{"formula": "orthorhombic Ga2Co3Ge2", "sg": "Immm", "case": "(100) slab, 3.9 Å thick layer", "xc": "PBEsol", "E_surf [J/m2]": 1.44}
{"formula": "WV2Si2", "case": "(100) film, ~10 Å thick, indexed on the ordered crystal's axes, outermost V replaced by Mo", "xc": "HSE06", "computed band gap [eV]": 0.00}
{"formula": "AuCuS4", "sg": "P2/c", "xc": "TASK", "directional harmonic mean hole mass ⟨1/m_h*⟩⁻¹ [mₑ]": 0.494}
{"formula": "Fe6SiGe2", "sg": "P-62m", "case": "(10-10) surface, 11.2 Å film", "xc": "HSEsol", "electron work function [eV]": 4.62}
{"formula": "orthorhombic Zr2Hf", "sg": "Cmcm", "case": "(001) slab, 5.1 Å thick layer", "xc": "GAM", "electron work function [eV]": 3.98}
{"formula": "orthorhombic ordered CaGa0.5Al0.5", "sg": "Cmcm", "case": "neutral H_{i}, 32-atom supercell, elemental reference states", "xc": "r2SCAN", "energy of formation [eV]": -0.41}
{"formula": "tetragonal Ni4CaSb2", "sg": "I4/mcm", "case": "(101) slab, 13.5 Å thick layer", "xc": "PBEsol", "electron work function [eV]": 4.01}
{"formula": "monoclinic BiSbSe3", "sg": "Cm", "xc": "HSE06+D3", "volume per atom [Å³/atom]": 28.8}
{"formula": "cubic MnFrF3", "sg": "Pm-3m", "case": "Fe_{Mn}, 1/6 substitution", "xc": "r²SCAN+rVV10", "total spin magnetic moment of the cell [μ_B]": 1, "max. atomic spin moment m_s [μ_B]": 4.442}
{"formula": "rhombohedral PbZnF6", "sg": "R-3", "case": "(10-10) slab, 7.6 Å thick layer", "xc": "PBEsol", "E_surf [J/m2]": 0.55}
{"formula": "monoclinic Pt2ScY", "sg": "P21/m", "xc": "r2SCAN", "near-Fermi-level density of states (DOS, window half-width ≈ 0.4 eV) [states/eV per atom]": 0.509}
{"formula": "face-centered cubic palladium", "case": "Si_{Pd}, 1/27 substitution", "xc": "HISS", "near-Fermi-level density of states (DOS, window half-width ≈ 0.4 eV) [states/eV per atom]": 1.050}
{"formula": "trigonal Ta3Ti3C4Si2", "sg": "P-3m1", "case": "neutral C_{i}, 48-atom supercell, elemental reference states", "xc": "SevenNet-l3i5 (machine-learned potential)", "energy of formation [eV]": 0.83}
{"formula": "rhombohedral InMoF6", "sg": "R-3", "case": "W_{Mo}, 1/4 substitution", "xc": "HSE06", "substitution energy [eV]": 1.71}
{"formula": "InGeO3", "sg": "P-31m", "case": "Al substituting for Ge, 1 in 6", "xc": "PBEsol", "total spin magnetic moment of the cell [μ_B]": 0.926, "max. atomic spin moment m_s [μ_B]": 0.174}
{"formula": "cubic AlPtLi2", "sg": "F-43m", "case": "neutral Li_{Pt}, 64-atom supercell, elemental reference states", "xc": "r2SCAN", "remark": "doubtful", "energy of formation [eV]": 2.68}